Computed values

compound & case & theory & remark & log10 of the net rate per site in s⁻¹, ignoring competing reactions (250 °C) & log10 of the net rate per site in s⁻¹, ignoring competing reactions (400 °C) & log10 of the net rate per site in s⁻¹, ignoring competing reactions (550 °C) \\
\hline
methylated amorphous SiO$_2$ with 2.8 × 10¹⁴ Si-CH$_3$/cm² and 1.4 × 10¹⁴ OH/cm² (SiOCH model) & reaction [C4H9O3P]H* + MoCl5 → [C4H9O3P]MoCl4* + HCl at a full inhibitor layer of butylphosphonic acid (bound by BuPO3H2 + OH* → PC4H10O3* + H2O; 0.7 per nm²), lateral cell area 1.45 nm², under 10 Pa of gas & transition-state theory on HSE06-D3(BJ)//r2SCAN+rVV10 & not checked against measurements; a chelated product may be lower; one patch of a glass that a learned potential made; the slab may have a lower form; with estimated vibrations & 3.1 & 3.4 & 3.0 \\